formula; symmetry; functional; remark; relative energy vs. the Pm ordering with 22% heteroatomic pairs [meV atom⁻¹]
Ge4S2SeTe; Cm; PET-OMat-S (machine-learned potential); doubtful: it includes the strain energy of another functional's geometry; -1.422